Simulation summary

* tetragonal (P42/nmc) HfO2 co-doped with 3.12 at.% In and 3.12 at.% Ta (cation basis), stress-free, one quasi-random Hf30InTaO64 cell: PBEsol (remark: the same calculation in r2SCAN+rVV10 missed its lab check; the tetragonal cell is distorted, and is tetragonal only on average; the cell is held, and may deform if free; linear only in small fields; functionals disagree widely; the atoms moved further after the cell was relaxed, which leaves some stress) mean static relative permittivity at constant strain 37.9, lowest eigenvalue of the clamped static dielectric tensor 19.7, intermediate principal low-frequency dielectric constant at constant strain, ionic plus electronic 33.5, ε_max^S (static, largest principal value) 60.5
* tetragonal (P42/nmc) ZrO2 with S on 6.25% of the anion sites, stress-free, Zr32O60S4 cell: LDA (remark: the same calculation in r2SCAN+rVV10 missed its lab check; the tetragonal cell is distorted, and is tetragonal only on average) mean static relative permittivity at constant strain 32.1, lowest eigenvalue of the clamped static dielectric tensor 22.0, intermediate principal low-frequency dielectric constant at constant strain, ionic plus electronic 35.1, ε_max^S (static, largest principal value) 39.2